Calculated properties

## rock-salt InN [Fm-3m], (001) surface, 9.3 Å film
DFT (LDA) results
remark: doubtful: it includes the strain energy of another functional's geometry
surface energy γ: 1.07 J/m^2

## TiPtSi2 [Pmn21], (010) surface, 11.2 Å film
PET-OMat-S (machine-learned potential) results
surface energy γ: 1.55 J/m^2

## bct Sn [I4/mmm], (100) surface, 7.9 Å film
DFT (PBE) results
remark: doubtful: it includes the strain energy of another functional's geometry
surface energy γ: 0.45 J/m^2
experimental value: Sn (phase not stated): mean surface energy 0.685 J/m² (at high temperature, zero creep)

## CsCl-type MgPd [Pm-3m], (110) surface, 9.0 Å film
DFT (PBE) results
surface energy γ: 1.09 J/m^2

## (100)-oriented δ-Ni$_3$Sb surface, 4.3 Å thick
PET-OMat-S (machine-learned potential) results
surface energy γ: 1.16 J/m^2

## (100)-oriented TiSnO$_4$ surface [I$\bar{4}$m2, No. 119], 5.8 Å thick
PBEsol+U results
remark: doubtful: it includes the strain energy of another functional's geometry
surface energy γ: 0.87 J/m^2

## orthorhombic TiNiSi [Pnma], (100) surface, 12.2 Å film
PET-OMat-S (machine-learned potential) results
surface energy γ: 2.51 J/m^2

## ZrO2 [P42/nmc], (100) surface, 9.1 Å film
DFT (r2SCAN) results
remark: doubtful: it includes the strain energy of another functional's geometry
surface energy γ: 1.63 J/m^2
experimental value: ZrO2 (tetragonal, P42/nmc): mean surface energy 0.9 J/m² (nanostructure, surface enthalpy, nanocrystalline samples, area from XRD crystallite size, oxide melt solution calorimetry)

## (010)-oriented TiPtGe$_2$ surface [Pmc2$_1$, No. 26], 19.4 Å thick
DFT (PBE) results
surface energy γ: 1.25 J/m^2

## (110)-oriented ordered Sn$_{0.5}$Si$_{0.5}$O$_2$ surface [I4$_1$/amd, No. 141], 9.3 Å thick
rigid-ion Morse (force field) results
surface energy γ: 2.13 J/m^2

## (001)-oriented rock-salt silver(I) chloride surface [Fm$\bar{3}$m, No. 225], 11.2 Å thick
RPBE results
remark: doubtful: it includes the strain energy of another functional's geometry
surface energy γ: -0.01 J/m^2

## RbLuSe2 [R-3m], (11-20) surface, 8.3 Å film
MACE-MPA-0 (machine-learned potential) results
surface energy γ: 0.48 J/m^2

## (10$\bar{1}$0)-oriented AlInO$_3$ surface [P6$_3$/mmc, No. 194], 5.7 Å thick
MACE-MPA-0 (machine-learned potential) results
surface energy γ: 0.75 J/m^2

## Ba3P4 [Fdd2], (010) surface, 4.6 Å film
CHGNet 0.3.0 (machine-learned potential) results
surface energy γ: 0.23 J/m^2

## (100)-oriented B27 titanium monosilicide surface, 9.8 Å thick
DFT (PBE) results
surface energy γ: 2.32 J/m^2

## MgZnSe2 [R-3m], (10-10) surface, 4.4 Å film
MACE-MPA-0 (machine-learned potential) results
surface energy γ: 0.26 J/m^2

## (010)-oriented ScIn$_2$Cu$_3$O$_6$ surface [C2/m, No. 12], 4.9 Å thick
DFT (PBEsol) results
surface energy γ: 1.02 J/m^2

## (001)-oriented rock-salt cadmium(II) oxide surface, 4.7 Å thick
DFT (PBEsol) results
surface energy γ: 0.68 J/m^2
experimental value: CdO (Fm-3m): mean surface energy 0.5 J/m² (rough surface enthalpy from heat of dissolution of powder, heat of solution calorimetry)

## (11$\bar{2}$0)-oriented Ga$_2$AlP$_2$Sb surface [P3m1, No. 156], 6.0 Å thick
PET-OMat-S (machine-learned potential) results
surface energy γ: 0.59 J/m^2

## (001)-oriented lithium scandate surface [P4$_1$2$_1$2, No. 92], 8.2 Å thick
rSCAN results
remark: doubtful: it includes the strain energy of another functional's geometry
surface energy γ: 1.35 J/m^2

## (10$\bar{1}$0)-oriented w-boron nitride surface, 6.6 Å thick
DFT (PBE) results
remark: doubtful: it includes the strain energy of another functional's geometry
surface energy γ: -0.56 J/m^2

## rock-salt LaAs [Fm-3m], (110) surface, 11.0 Å film
PET-OMAD-S (machine-learned potential) results
surface energy γ: 0.91 J/m^2

## (001)-oriented cobalt monoboride surface [Pnma, No. 62], 5.8 Å thick
MACE-MPA-0 (machine-learned potential) results
surface energy γ: 2.54 J/m^2

## (001)-oriented RuNiGeSi surface [P2$_1$, No. 4], 4.8 Å thick
SevenNet-l3i5 (machine-learned potential) results
surface energy γ: 1.19 J/m^2